First-principles data

Q: What does DFT-r2SCAN give for Mg substituting for Si at an a-type threading edge dislocation (TED) in carborundum (P6_3mc, #186) (4H polytype, b = 1/3⟨11-20⟩, line direction [0001], slip plane (1-100), lowest-energy core found, defect spacing 10.1 Å along the line) (remark: this method missed its lab check in Si; may not be converged with the cell's size; a better reconstructed core would probably bind less)?
A: The Eb to the dislocation (Eb > 0 attractive), EF at midgap, q_core = 0, q_bulk = -2 is 3.04 eV, the binding energy to the dislocation in charge state +1 (positive = attractive) is 5.00 eV, the binding energy to the dislocation in charge state 0 (positive = attractive) is 4.35 eV, the binding energy to the dislocation in charge state -1 (positive = attractive) is 3.48 eV and the binding energy to the dislocation in charge state -2 (positive = attractive) is 2.87 eV.

Q: What does HSE06 on r2SCAN geometries give for B substituting for Ga at the As core of a 90° Shockley partial in gallium monoarsenide (F-43m, #216) (Burgers vector 1/6⟨112⟩, line along ⟨110⟩, glide plane (111), core structure: glide set, with the double-period reconstruction, one defect per 16.0 Å of line) (remark: the same calculation in r2SCAN missed its lab check in Si)?
A: The binding energy to the dislocation in charge state 0 (positive = attractive) is 0.43 eV.

Task: estimate the DFT-r2SCAN result for molybdenum on the silicon site at the undissociated 60° dislocation in elemental silicon (Fd-3m, #227) (Burgers vector 1/2⟨110⟩, line along ⟨110⟩, glide plane (111), core structure: glide set, with a 5/7 ring and its core atoms paired along the line, one defect per 15.4 Å of line) (remark: this method missed its lab check; the clean dislocation would itself be charged).
Answer: binding energy to the dislocation in charge state 0 (positive = attractive) 0.98 eV